acac* + H2O* → Hacac* + OH* on Mo(111), Hacac: acetylacetone (enol), acac: acetylacetonate by rev-vdW-DF2 (remark: not checked against measurements) -> ΔE of reaction with adsorbates at infinite separation 0.03 eV
α-quartz SiO2 (P3221), Ge on Si's site next to a vacancy of Si, charge 0, atom: O with 2 O at 1.45 to 1.46 Å, part of the defect by r2SCAN ΔSCF (remark: such values missed their lab check) -> O 1s initial-state CLS vs. defect-free bulk 3.73 eV
a-HfO2 with a surface OH coverage of 6.7 per nm², reaction MoCl5 → MoCl4* + Cl* at a full inhibitor layer of bis(dimethylamino)dimethylsilane (bound by SiMe2(NMe2)2 + H* → SiC4H12N* + C2H7N; 1.7 per nm²), 1.19 nm² supercell by optB88-vdW//r2SCAN+rVV10 (remark: not checked against measurements; a higher saddle may lie on the way; an unconfirmed saddle; one patch of a glass that a learned potential made) -> apparent activation energy relative to the separated reactants -0.48 eV, activation barrier from the adsorbed state 0.42 eV, ETS(inhibited) − ETS(uninhibited), each at its best site 1.88 eV
zinc blende GaAs, molybdenum at an interstitial site (Mo_i), zero net charge by HSE06 (partly with r2SCAN force constants) + T-matrix and Boltzmann transport (remark: the same calculation in r2SCAN missed its lab check; from a small supercell, whose images affect the defect strongly) -> κ_lat(300 K) at a defect concentration of 1×10¹⁷ cm⁻³ 46.1 W/m-K, lattice component of the thermal conductivity at 300 K with 1 × 10¹⁸ defects per cm³ 45.4 W/m-K, lattice thermal conductivity at 300 K for a defect concentration of 1 × 10¹⁹ cm⁻³ 40.1 W/m-K, lattice thermal conductivity at 300 K for a defect concentration of 1 × 10²⁰ cm⁻³ 23.7 W/m-K, κph (T = 300 K, n_def = 1 × 10²¹ cm⁻³) 9.64 W/m-K
bare Rh(111), C atom (in CH3In; bonded to 3 H and In) of reacted InMe3 (split into CH3In (on Rh) and 2 × CH3 (on Rh)), coverage 1.01 per nm² by r2SCAN ΔSCF on r2SCAN+rVV10 geometries (remark: not checked against measurements; other products may be lower; a charge-transfer final state, so the main line may lie higher) -> C 1s core-level shift relative to C bonded to 3 H and In in gas-phase InMe3, with the work function of the adsorbate-free surface added -0.50 eV, final-state (screening) part of the C 1s shift (relative to C bonded to 3 H and In in gaseous InMe3, after adding the adsorbate-free surface's work function) -2.05 eV
amorphous mixed oxide of indium, gallium and zinc in the atomic proportions 4:1:1, O atom (bonded to 3 In and 1 Zn; 3.65 Å from the defect) at an O vacancy (charge 0; the missing O was bonded to 1 In, 1 Ga and 2 Zn; nearest metals Ga at 1.6 Å, In at 1.7 Å, Zn at 2.4 Å, Zn at 2.5 Å and Zn at 3.5 Å) by r2SCAN (remark: not checked against measurements; a learned potential made the glass; with the core hole its sign may differ) -> initial-state ΔBE(O 1s) vs. the O mean in the defect-free film -0.17 eV, O 1s BE shift (initial state only, same atom, defective minus pristine) -0.02 eV
bare monoclinic ZrO2(-111), surface Zr atom (bonded to 6 O, and to N of the adsorbate; 0.9 Å below the adsorbate-free surface's top heavy atom; one of 2 alike) beside intact adsorbed Hf(NMe2)4, coverage 0.75 per nm² by r2SCAN on r2SCAN+rVV10 geometries -> Bader charge on Zr in the ground state 2.62 e, q_Bader(Zr) with the core hole (hole charge included) 2.64 e, spread of initial-state Zr 3d5/2 binding-energy shifts over like sites (maximum minus minimum) 0.15 eV
interstitial hydrogen in low-density amorphous InGaZnO4 (5.53 g/cm³), EF − E_CBM = 0, Δμ = 0 with respect to ½H2 by HISS (remark: a learned potential made the glass; not checked against measurements) -> standard deviation among samples of the formation energy at the energetically most favorable site, charge +1 0.16 eV, sample-to-sample standard deviation of the defect formation energy at the lowest-energy site (q = -1, only hydride configurations counted at q = -1) 0.29 eV
gas-phase reaction Se(OiPr)2 → Se(OiPr) + OiPr by CCSD(T)//PBE0-D3(BJ) (remark: not checked against measurements) -> bond-breaking enthalpy at 298 K 252.6 kJ mol⁻¹
SiF4 + AlH3 → SiHF3 + AlH2F (gas-phase ligand exchange) by ωB97X-D3(BJ) -> bond length r(Si–F) (reactant 1, reacting bond) 1.57 Å, BO_Mayer(Si–F) of the reacting bond in reactant 1 1.20, atomic charge of Si in the first reactant from Hirshfeld population analysis 0.69 e, internuclear distance of the reacting Al–H bond in the second reactant 1.59 Å, Mayer bond order in reactant 2 of the Al–H bond involved in the reaction 0.95, charge on the aluminum centre in the second reactant by Hirshfeld partitioning 0.49 e
polar Pca2₁ Hf0.5Zr0.5O2 containing Sc on 12.5% of cation sites together with compensating O-site vacancies on 3.12% of O sites, (001) film, in-plane biaxial strain +2%, a single quasi-random Hf14Zr14Sc4O62 configuration by r2SCAN+rVV10 (remark: not checked against measurements) -> lattice parameter a 5.320 Å, b-axis lattice parameter 5.145 Å, lattice parameter c 5.028 Å
BBB adsorbate on the Ni/Si-terminated NiSi(111) facet by r2SCAN+rVV10//rev-vdW-DF2 (remark: the same calculation in rev-vdW-DF2 missed its lab check; the surface itself rearranges) -> formation energy ΔEf with respect to gaseous BH3 and H2 -2.13 eV
interstitial H in amorphous In-Ga oxide (In:Ga = 1:1), charge +1, as a hydroxyl whose O is bonded to Ga at 1.88 Å, Ga at 2.12 Å, In at 2.39 Å, with the next O 1.64 Å from H by r2SCAN (remark: a learned potential made the glass; this method's wavenumbers just missed their lab check) -> harmonic O–H stretch wavenumber 3034 1/cm, O–H bond distance 0.999 Å, net atomic charge of H from Bader analysis 0.62 e
near-interface Si dangling bond with two O and one Si back-bonds at SiO2 on Si(001) (model 2), 0.9 Å into the amorphous SiO2 from interface 1, total charge 0, reaction: Si• + H2O → Si-OH + H by r2SCAN (remark: one path at one site in one model; the bonds that change differ from those named; not checked against measurements) -> barrier height for the reverse reaction 0.53 eV
clean, distorted cubic TaN(100) surface, Si atom (bonded to 2 C and 2 N, and to N of the surface) of intact adsorbed SiMe2(NMe2)2, at a coverage of 0.65/nm² by r2SCAN ΔSCF on r2SCAN+rVV10 geometries (remark: not checked against measurements; the thin slab distorts; the surface is metastable, as it has a lower form; partly dissociated, with a bond stretched by over 18%; the slab is probably too thin, so it may be 0.4 eV off) -> core-level Si 2p3/2 binding-energy shift (relative to Si bonded to 2 N and 2 C in gaseous SiMe2(NMe2)2, after adding the adsorbate-free surface's work function) -0.83 eV, initial-state part of the Si 2p3/2 shift (relative to Si bonded to 2 N and 2 C in gaseous SiMe2(NMe2)2, after adding the adsorbate-free surface's work function) 1.50 eV, final-state (screening) part of the Si 2p3/2 shift (relative to Si bonded to 2 N and 2 C in gaseous SiMe2(NMe2)2, after adding the adsorbate-free surface's work function) -2.33 eV
β-Si3N4(0001) with 6.0 NH2 and 6.0 NH per nm², band of the rock of NH2 bonded to Si (mixed with the rock of CH3 bonded to Si; one mode per cell) at the reacting site after the step N-H* + SiMe3Cl → N-SiMe3* + HCl, 1.5 nm² cell by r2SCAN+rVV10 (remark: such values missed their lab check in r2SCAN+rVV10; the product may have lower forms) -> ν̃_harm 844 1/cm
wet-chemical scission of the organosilicate low-k model compound Si(CH3)(OH)2–OSiH3 at its Si–O bond by HF2⁻ plus NH4⁺ in aqueous medium, explicit solvation by 3 extra waters, 1 molar etchant in preassociated form, associative channel by B3LYP-D4/C-PCM (remark: this method missed its lab check) -> ΔG(lower → upper point) at T = 25 °C using the barrier-determining pair from ωB97M-V 72.4 kJ mol⁻¹
gaseous Cu(dmap), name: (1-dimethylamino-2-propoxo)copper by binary-encounter-Bethe (BEB) theory on Hartree-Fock orbitals with an ωB97M-V threshold (remark: not checked against measurements; its ionization threshold is unsure; Hartree-Fock's electronic state may differ from DFT's) -> total electron-impact ionization cross section at 8 eV 0.0847 Å², total electron-impact ionization cross section at 10 eV 0.415 Å², total electron-impact ionization cross section at 12 eV 0.917 Å², total electron-impact ionization cross section at 15 eV 2.13 Å², total electron-impact ionization cross section at 20 eV 5.49 Å², total electron-impact ionization cross section at 30 eV 11.2 Å²
amorphous mixed oxide of indium, gallium and zinc in the atomic proportions 1:1:2, Zn atom (neighbours O at 1.91, 1.98 and 2.05 Å; nearest metal In at 3.00 Å; 2.16 Å from the defect) at an O vacancy holding one H (charge 0; as H on metal; the missing O was bonded to 1 In and 2 Zn; nearest metals In at 1.6 Å, Zn at 2.2 Å, Zn at 2.4 Å, Zn at 3.1 Å and Ga at 3.4 Å) by LAK on r2SCAN geometries (remark: a learned potential made the glass; it may ionize in a larger cell; this form is never the stable one in HSE06) -> atomic s spin population ρs in the PAW sphere 0.019 electrons, p-electron spin moment of the atom within its PAW sphere 0.021 electrons, d contribution to the atomic spin moment inside the PAW sphere 0.012 electrons
zinc blende GaN doped with 25% Lu on the cation sites, zero external stress, random alloy modelled by one Ga36Lu12N48 SQS by r2SCAN+rVV10 -> V per cation 24.97 Å³
the second transition state in the aqueous cleavage of the Si-C bond of Si(OH)3-CH2SiH3 (a cluster model of SiC or SiCO) by HF2⁻, 3 further explicit waters, etchant at 1 mol/L, associative path; at this point: Si-C breaks and 3 H transfers by B3LYP-D4/C-PCM -> silicon–carbon separation along the bond to the leaving group 2.801 Å, imaginary frequency magnitude 302 1/cm
polar orthorhombic (Pca21) ZrO2 with La on 6.25% of the cation sites and compensating vacancies on 1.56% of the O sites, with the dopants filling adjacent cation planes in turn, normal to the polar phase's b axis, stress-free, Zr30La2O63 cell, single domain, axis 1 the long one and 3 along the polarization as counted from fluorite by PBEsol (remark: not checked against measurements) -> piezoelectric constant e33 -1.67 C m⁻², piezoelectric constant e31 -1.67 C m⁻², piezoelectric constant e32 -1.63 C m⁻², piezoelectric constant e15 -0.36 C m⁻², piezoelectric constant e24 0.75 C m⁻²
amorphous Ga-Zn-O with Ga:Zn = 1:1, O atom (neighbours Ga at 1.85 Å (which has 4 O), Ga at 1.86 Å (4 O), Ga at 1.88 Å (4 O); H at 2.22 Å; 2.22 Å from the defect) at interstitial H (charge 0; as H on metal; nearest metals Zn at 1.8 Å, Ga at 2.6 Å, Ga at 2.7 Å, Ga at 2.8 Å and Ga at 2.9 Å) by r2SCAN (remark: a learned potential made the glass; this form is never the stable one in HSE06) -> atomic s spin population ρs in the PAW sphere 0.004 electrons, p-electron spin moment of the atom within its PAW sphere 0.057 electrons
gas-phase EI fragmentation pathway WHCl3 + e⁻ → WCl3 + H⁺ + 2e⁻ by CCSD(T)//ωB97X-D3(BJ) (remark: not checked against measurements) -> 0 K thermochemical limit for the reaction 16.40 eV
the aqueous half-reaction [RuF3(H2O)3] + e⁻ ⇌ [RuF3(H2O)3]⁻ by r2SCAN-D4/SMD//B3LYP-D4 with 12 explicit outer waters (remark: the method's mean absolute error on like measurements is 0.30 V) -> standard reduction potential vs. SHE -0.84 V
reaction Al(CH3CH(CH2)CH3)(Me-amd)* → Al(Me-amd)* + CH3CH(CH2)CH3* on Al-terminated θ-CuAl2(001), Me-amd: N,N'-dimethylacetamidinate by rev-vdW-DF2 (remark: this method puts whole depositions too far uphill) -> ΔE of reaction with adsorbates at infinite separation 0.33 eV
the gas-phase dissociation MgCl(NHMe)⁺ → MgCl⁺ + NHMe by ωB97M-V//ωB97X-D3(BJ) (remark: not checked against measurements) -> dissociation energy at 0 K 2.72 eV
the reaction CH2C(C)O* → CH2CO* + C* on Pt(111) by rev-vdW-DF2 (remark: not checked against measurements) -> ΔE of reaction with adsorbates at infinite separation -0.34 eV
4H-SiC, pair made of a magnesium-on-silicon substitution and a carbon vacancy defect (Mg_Si–Vac_C), polytype: 4H, defect charge: -1, total spin: 1/2, C site: hexagonal, Si site: quasi-cubic, approx. defect point group: Cs by PBEsol on HSE06 geometries -> spin population summed over all C atoms 0.28 electrons, spin population summed over all Mg atoms 0.03 electrons, spin population summed over all Si atoms 0.69 electrons
CH3CH(ads) → CH3C(ads) + H(ads) on hexagonal MoSi2(10-11) (Si termination) by RPBE//rev-vdW-DF2 -> activation energy (Ea) relative to the adsorbed reactant state 0.98 eV
oxidation of the Ge–H bond in the Ge cluster model Ge(GeH3)2(OH)-H by H2O2 in aqueous solution, oxidation in a single elementary step, 1 molar etchant, 3 more waters included explicitly by PBE0-D3(BJ)/SMD//B3LYP-D4 (remark: this method missed its lab check) -> Gibbs free energy of association of the separated reactants into the reactant complex at 25 °C 16.3 kJ mol⁻¹, Gibbs energy of the transition state relative to the separated reactants (Ge-O forms, H-O forms, Ge-H breaks, O-O breaks and H transfer, 25 °C) 119.5 kJ/mol, Gibbs free energy of the product complex relative to the separated reactants at 25 °C -366.1 kJ mol⁻¹
NHCHCHN adsorbate on the Al/Ni-terminated NiAl(110) facet by RPBE//rev-vdW-DF2 (remark: the same calculation in rev-vdW-DF2 missed its lab check) -> formation energy relative to NH3(g), CH4(g) and H2(g) 3.93 eV